Fe4CoPt2Ni (Amm2), +3.6% shear strain between [001] and [010]
functional: PBEsol
net magnetic moment: 1.7 μB/atom

orthorhombic Sr2GaMnO5F (Pmmm, #47)
functional: PBE
remark: not the ground state
net magnetic moment: 0.3 μB/atom

β-Fe2PO5 (I41/amd)
functional: PBE
net magnetic moment: 0.0 μB/atom

monoclinic Ti3VO8 (C2/m, #12)
functional: LAK
net magnetic moment: 0.1 μB/atom

tetragonal NaMnBi (P4/nmm, #129), +1.5% biaxial strain parallel to (110)
functional: TASK
net magnetic moment: 0.0 μB/atom

hexagonal NbMo2ReS8 (P-6m2, #187), -1.5% biaxial strain parallel to (0001)
functional: LDA
net magnetic moment: 0.0 μB/atom

cubic NiCr2O4 (Fd-3m, #227), -0.75% strain applied along the [001] axis
functional: BLYP
net magnetic moment: 0.6 μB/atom
lab value: unstrained NiCr2O4 (spinel, Fd-3m): saturation moment per atom 0.043 μB

orthorhombic Cr6Ir7In8Al8 (Fmm2, #42)
functional: PBE
net magnetic moment: 0.0 μB/atom

cubic SrZrFe4 (F-43m, #216), ferromagnetic configuration
functional: RPBE
net magnetic moment: 1.2 μB/atom

A-Gd2O3
functional: optB86b-vdW+U
net magnetic moment: 2.8 μB/atom

cubic perovskite TlNiF3
functional: RPBE
net magnetic moment: 0.0 μB/atom
lab value: TlNiF3 (6H, P63/mmc): saturation moment per atom 0.084 μB (77 K)

orthorhombic CoCu (Cmmm, #65)
functional: PBE
net magnetic moment: 0.8 μB/atom

CaMnZn (P4/nmm)
functional: PBEsol
net magnetic moment: 1.0 μB/atom

B2 NiMn (Pm-3m, #221), -4.5% strain applied along the [111] axis
functional: revPBE
net magnetic moment: 2.2 μB/atom

rhombohedral Pb2FeNb6O18 (R3, #146)
functional: r2SCAN
net magnetic moment: 0.1 μB/atom

orthorhombic Fe2TiO5 (Cmc21, #36), +1.5% strain applied along the [100] axis
functional: revPBE
net magnetic moment: 0.0 μB/atom